[PET-OMat-S (machine-learned potential)] YCI, Sc_{Y} center in a sheet, on 1 of 8 sublattice sites: substitution energy = 0.46 eV
[SevenNet-l3i5 (machine-learned potential)] ordered CoGe0.25Si0.75 (space group R3), Ni_{Co} center (next to 6 Co, 1 Ge and 6 Si), on 1 of 16 sublattice sites: substitution energy = 0.27 eV
[GGA-PBEsol] SnSi5C6 (space group Pm), Al_{Si} center (site 1 of 5), on 1 of 10 sublattice sites: substitution energy = 1.50 eV
[GGA-PBEsol] AlGa2As3 (space group Imm2), Te_{As} center (next to 1 Al and 3 Ga), +0.75% biaxial strain in the (001) plane, 1/15 doping: substitution energy = 0.98 eV
[GGA-PBE] Al3ScO6 (space group R3), F_{O} center (site 1 of 2), on 1 of 24 sublattice sites (remark: doubtful: it includes the strain energy of another functional's geometry): substitution energy = 2.54 eV
[GGA-PBEsol] Rb3Cs3Cl3IBr2 (space group Cmm2), Se_{Br} center, on 1 of 6 sublattice sites: substitution energy = 2.93 eV
[rev-vdW-DF2] HfZrTiSe6 (space group P3m1), Lu substituting for Zr, 1 in 4 (remark: doubtful: it includes the strain energy of another functional's geometry): substitution energy = 0.05 eV
[optB88-vdW] Cd6SSe5 (space group P3m1), As substituting for Se (site 3 of 5), 1 in 15: substitution energy = 1.98 eV
[GGA-PBE] BiSnCuAu (space group P3m1), In_{Sn} center, on 1 of 9 sublattice sites: substitution energy = -0.01 eV
[PET-MAD-S 1.6 (machine-learned potential)] Al5Ni2 (space group R-3m), Ge_{Al} center (site 2 of 3), on 1 of 20 sublattice sites: substitution energy = 0.41 eV
[optB88-vdW] fluorite CaF2, S_{F} center, on 1 of 16 sublattice sites (remark: doubtful: it includes the strain energy of another functional's geometry): substitution energy = 7.30 eV
[r²SCAN] Ti2Zr (space group P-6m2), Ta_{Zr} center, on 1 of 12 sublattice sites: substitution energy = 0.17 eV
[PET-OMat-S (machine-learned potential)] RuZrBa2O6 (space group P4/mmm), Ca_{Ba} center, on 1 of 8 sublattice sites: substitution energy = 0.42 eV
[vdW-DF-C09] ordered Mg0.5Cd0.5S0.5Se0.5 (space group R3m), Br_{S} center, on 1 of 7 sublattice sites (remark: doubtful: it includes the strain energy of another functional's geometry): substitution energy = 1.00 eV
[SevenNet-l3i5 (machine-learned potential)] ZrHf2CN (space group R3m), B_{N} center, on 1 of 7 sublattice sites: substitution energy = 2.08 eV
[GGA-PBEsol] ordered W0.5Mo0.5SeTe (space group P3m1), Bi_{Se} center (next to 3 Mo), on 1 of 8 sublattice sites (remark: doubtful: it includes the strain energy of another functional's geometry): substitution energy = 2.04 eV
[MACE-MPA-0 (machine-learned potential)] TiZrHfN3 (space group P3m1), B_{N} center (next to 3 Hf and 3 Zr), on 1 of 12 sublattice sites: substitution energy = 1.98 eV
[WC] RhLaGe3 (space group I4mm), Ga_{Ge} center (4-fold site), on 1 of 15 sublattice sites (remark: doubtful: it includes the strain energy of another functional's geometry): substitution energy = -0.04 eV
[GGA-PBEsol] In2NP (space group R3m), C substituting for N, 1 in 7: substitution energy = 1.87 eV
[GGA-PBE] NbTa2C2Si (space group I4mm), Ti_{Nb} center, on 1 of 5 sublattice sites: substitution energy = -0.62 eV
[GGA-PBEsol] cristobalite-type GeO2 (space group P41212), Si_{Ge} center, on 1 of 8 sublattice sites: substitution energy = -3.54 eV
[GGA-PBE] V6FeNi (space group Pm-3), Cr substituting for Fe, 1 in 4: substitution energy = 0.73 eV
[SevenNet-l3i5 (machine-learned potential)] Sc2Ge2Te5 (space group P-3m1), Sb_{Te} center (next to 3 Sc), on 1 of 20 sublattice sites (remark: doubtful: it includes the strain energy of another functional's geometry): substitution energy = 1.82 eV
[GGA-PBE] Al3Ga4As7 (space group P1), Si_{As} center (site 6 of 7), on 1 of 14 sublattice sites (remark: doubtful: it includes the strain energy of another functional's geometry): substitution energy = 1.83 eV